Calculations on Hg on Sn's site in rutile SnO2 (P42/mnm) (charge 0, spin 1, about D2h symmetry, nucleus: Sn with 6 O at 2.04 to 2.07 Å, 3.75 Å from the atom with the most spin, mean of 4 alike) with DD-PBE0 on HSE06 geometries (remark: the isotropic part lacks core polarization) yield a Fermi contact term of the ¹¹⁹Sn hyperfine interaction of 40.0 MHz and an anisotropic part (A∥ − a)/2 of the ¹¹⁹Sn hyperfine interaction of -2.28 MHz.